{"compound": "SnGeN2", "space_group": "Ima2", "method": "HSE06", "calculated band gap [eV]": 1.32}
{"compound": "Ge2N2O", "space_group": "No. 9", "system": "(0 1 0) surface plane, 8.1 Å film", "method": "HSE06@PBE", "ionization energy [eV]": 7.48}
{"compound": "Ti2CN", "space_group": "No. 164", "method": "PBE", "lattice constant a [Å]": 2.991, "lattice constant c [Å]": 5.142, "density [g/cm³]": 5.076, "mean distance to the nearest neighbour [Å]": 2.147, "shortest distance between two atoms [Å]": 2.142}
{"compound": "HfSiC2", "space_group": "P3m1", "system": "(11-20) surface, 5.0 Å film", "method": "PBE", "mean distance to the nearest neighbour [Å]": 1.954, "distance between the film's outermost nuclei [Å]": 3.648, "shortest distance between two atoms [Å]": 1.803}
{"compound": "ordered In0.625Ga0.25Al0.125P", "space_group": "No. 6", "method": "r²SCAN", "remark": "doubtful: it includes the strain energy of another functional's geometry", "formation energy [eV per atom]": -0.44}
{"compound": "zinc blende CdSe", "space_group": "No. 216", "system": "(1 1 0) surface plane, 11.0 Å film", "method": "LDA", "electron affinity [eV]": 4.81, "measured": "CdSe (P63mc): electron affinity 4.95 eV (approximate value)"}
{"compound": "TiNbAl6", "space_group": "No. 12", "system": "In incorporated on the Al sublattice (next to 8 Al, 1 Nb and 3 Ti), 1 in 18", "method": "r2SCAN+D3(BJ)", "substitution energy [eV]": 0.75}
{"compound": "ZrC", "space_group": "R3m", "system": "(11-20) surface, 8.2 Å film", "method": "PET-MAD-S 1.6 (machine-learned potential)", "surface energy [J/m²]": 2.16, "measured": "ZrC (Fm-3m): mean surface energy 0.9 J/m²"}
{"compound": "Ti2IrCo", "space_group": "No. 123", "method": "PBE", "density of states within about 0.4 eV of the Fermi level [states/eV per atom]": 0.835, "largest spin moment on one atom [μB]": 1.206}
{"compound": "Zn2AsI", "space_group": "P3m1", "method": "PBEsol", "formation energy [eV per atom]": -0.29}
{"compound": "Ga4AlPAs4", "space_group": "Imm2", "method": "PBEsol", "formation energy [eV per atom]": -0.36}
{"compound": "GeP", "system": "Se substituting for P (site 1 of 3) in a sheet, 1 in 18", "method": "LDA", "remark": "doubtful", "substitution energy [eV]": 0.52}
{"compound": "ordered Sr0.5Ca0.5", "space_group": "No. 123", "system": "(1 1 0) surface plane, 17.3 Å film", "method": "PBE", "mean distance to the nearest neighbour [Å]": 4.010, "distance between the film's outermost nuclei [Å]": 14.55, "shortest distance between two atoms [Å]": 3.911}
{"compound": "MgZrO3", "space_group": "No. 161", "system": "(11-20) surface plane, 10.7 Å film", "method": "PBEsol", "ionization energy [eV]": 6.39}
{"compound": "GeBiTe2", "space_group": "No. 10", "system": "(1 1 0) surface plane, 9.2 Å film", "method": "PBEsol", "remark": "doubtful", "density of states within about 0.2 eV of the Fermi level [states/eV per atom]": 0.575}
{"compound": "Nb2CP MAX phase", "system": "neutral P on the C site, 32-atom cell", "method": "PBEsol", "density of states within about 0.4 eV of the Fermi level [states/eV per atom]": 0.362}